Computed values

ZrO2 (space group P42/nmc), +1% biaxial strain in the (110) plane by PBEsol → εs 62.3; vs experimental value: unstrained ZrO2 (tetragonal, P42/nmc): static permittivity = 26 (ceramic, 298 K, at 100 kHz)
TiTaSi (space group Pnma, No. 62), lattice parameters set to HfTaSi values by SCAN → density of states N(E) averaged over approximately EF ± 0.4 eV 0.578 states/eV per atom